DFT results

PdCuSn8 (space group C222, no. 21), -2.4% uniaxial strain along [100] by DFT-PBE -> density of states within about 0.2 eV of the Fermi energy 0.412 states/eV per atom, uniaxial stress (tension positive) -0.984 GPa